Calculations on Gd<sub>2</sub>Zr<sub>2</sub>O<sub>7</sub> (space group C2/m) with r2SCAN and HSE06 yield a wavenumber of the highest-lying longitudinal polar phonon of 893 cm-1.

With r2SCAN, we obtain for CsGaH<sub>4</sub> (space group Pnma) a wavenumber of the highest-lying longitudinal polar phonon of 1857 cm-1.